{"formula": "ScInN2", "sg": "No. 123", "xc": "DFT-PBE", "Debye temperature Θ_D from the average sound velocity [K]": 602.3}